* Al1 As3 Ga2 (Imm2, No. 44), neutral antisite Ga on the Al sublattice (GaAl), 30-atom cell, from the pure elements: PET-OMat-S (machine-learned potential) defect formation energy 0.29 eV
* Co3 Cu3 Fe2 (P4mm, No. 99), neutral antisite Fe on the Cu sublattice (FeCu) (next to 2 Co, 6 Cu and 4 Fe), 32-atom cell, from the pure elements: DFT-r2SCAN (remark: doubtful: it includes the strain energy of another functional's geometry) defect formation energy -0.14 eV
* Ca1 Hg1 (Cmmm, No. 65), neutral missing Hg atom (VHg), under +1% of biaxial strain in the (110) plane, 32-atom cell, Hg-rich: PBE+D3(BJ) (remark: doubtful: it includes the strain energy of another functional's geometry) defect formation energy 1.61 eV
* strontium sulfite (P21/m, No. 11), neutral missing O atom (VO) (site 1 of 2), 30-atom cell, from the pure elements: DFT-PBEsol defect formation energy 3.63 eV
* HfZrSSe3 (P3m1), neutral Hf vacancy, 24-atom cell, from the pure elements: PBE+D3(BJ) defect formation energy 7.16 eV
* C2 Ge1 Si9 (Pm, No. 6), neutral interstitial Cu (Cu(i)), 24-atom cell, from the pure elements: MACE-MPA-0 (machine-learned potential) defect formation energy 1.19 eV
* Cr1 Ga1 O3 (R3c, No. 161), neutral missing O atom (VO), 40-atom cell, from the pure elements: DFT-r2SCAN defect formation energy 5.31 eV
* Cu5 Mg3 (C222, No. 21), neutral missing Mg atom (VMg) (next to 10 Cu and 2 Mg), 32-atom cell, Mg-rich: DFT-PBEsol defect formation energy 1.26 eV
* Bi1 Ge2 Sb1 Te5 (Cm, No. 8), neutral missing Bi atom (VBi), 36-atom cell, from the pure elements: SevenNet-0 (machine-learned potential) defect formation energy 0.49 eV
* beta-silicon nitride, neutral N self-interstitial (N(i)), 28-atom cell, Si-rich: optB86b-vdW (remark: doubtful: it includes the strain energy of another functional's geometry) defect formation energy 7.37 eV
* Al2 S1 Se1 (R3m, No. 160), neutral missing Al atom (VAl) (site 1 of 4), 32-atom cell, from the pure elements: r2SCAN+rVV10 (remark: doubtful: it includes the strain energy of another functional's geometry) defect formation energy 2.91 eV
* Ge2 Pb1 Si1 (P1, No. 1), neutral missing Pb atom (VPb) (site 2 of 2), 32-atom cell, from the pure elements: DFT-PBE (remark: doubtful: it relaxed to a cell whose proportions differ from the given one's by over 8%) defect formation energy 1.44 eV
* Se2 Te2 V1 W1 (P-6m2, No. 187), neutral Se self-interstitial (Se(i)), 24-atom cell, from the pure elements: DFT-r2SCAN (remark: doubtful: it includes the strain energy of another functional's geometry) defect formation energy 2.08 eV
* HfZrGe2O8 (I-4), neutral O vacancy (site 2 of 2), 24-atom cell, from the pure elements: rev-vdW-DF2 (remark: doubtful: it includes the strain energy of another functional's geometry) defect formation energy 3.94 eV
* iridium, neutral interstitial C (C(i)), 27-atom cell, from the pure elements: PET-MAD-S 1.6 (machine-learned potential) defect formation energy 2.53 eV
* As1 O8 P1 Sc2 (I-4m2, No. 119), neutral missing O atom (VO) (next to 1 P), 48-atom cell, from the pure elements: DFT-PBEsol (remark: doubtful: it includes the strain energy of another functional's geometry) defect formation energy 4.75 eV